GdVO4 (space group I4_1/amd, tetragonal), (110)-oriented surface, 7.7 Å thick layer | PBE | surface energy σ 0.68 J m⁻²
InGa4AlN6 (space group Cm, monoclinic), (010)-oriented surface, 4.9 Å thick layer | r²SCAN | CBM depth below vacuum 4.30 eV
cubic GeTe (space group Fm-3m), (100) surface, 12.0 Å film | r²SCAN (remark: doubtful: the cells may differ in a second way, such as a distortion that only some of them made, so their differences needn't come from the stated change) | CBM depth below vacuum 3.82 eV [experiment: GeTe (R3m): electron affinity 4.2 eV (2e+20 carriers per cm³, from Al-Al2O3-GeTe junction, tunnelling)]
AuAg (space group R-3m) | SevenNet-0 (machine-learned potential) | V/N 18.1 Å³/atom
CsZnBP2O8 (space group P-1, triclinic) | PBE | theoretical largest E_g near the Fermi energy 5.405 eV | theoretical HOMO-LUMO gap 5.405 eV
WSe2, Nb substituting for W in a sheet, 25% Nb | LDA | theoretical largest E_g near the Fermi energy 1.389 eV | theoretical HOMO-LUMO gap 0.000 eV
Be2Si2AsP3 (space group Pm, monoclinic) | SevenNet-l3i5 (machine-learned potential) | V/N 17.4 Å³/atom
HgCdSTe (space group P-4m2, tetragonal) | r²SCAN | unit-cell parameter a 4.425 Å | lattice parameter c 12.38 Å
Hf4CN3 (space group Pm-3m, cubic), Ge incorporated on the C sublattice, substitution level 1/4 | optB88-vdW | DOS near E_F (about ±0.4 eV) 0.295 states/eV per atom
Y2PCl3 (space group P4/mmm, tetragonal) | PBEsol (remark: doubtful) | DOS near E_F (about ±0.4 eV) 0.211 states/eV per atom
Sn2Si3Ge5 (space group Cm), P substituting for Ge (site 2 of 5), 1 in 15 | r²SCAN | unit-cell parameter a 7.112 Å | lattice parameter b 4.082 Å | lattice parameter c 16.77 Å | mean dopant–neighbour distance over the 4 closest atoms 2.479 Å | relative change in mean atomic volume -0.146 %
In4NAs3 (space group R3m), (11-20) surface, 6.1 Å film | PBEsol (remark: doubtful: it includes the strain energy of another functional's geometry) | surface energy σ 0.51 J m⁻²
perovskite YTiO3 (space group Pnma) | LDA | enthalpy of formation -3.64 eV per atom
MnS2 (space group P-1), sheet, 1 layer | LDA | E_vac − E_VBM 5.87 eV
TiAlC2 (space group R-3m, rhombohedral), neutral Ti-on-Al antisite, pure-element reservoirs, 28-atom supercell | PBE | E_form -2.52 eV
Ag5Pb2O6 (space group P-31m) | r²SCAN | DOS near E_F (about ±0.4 eV) 0.096 states/eV per atom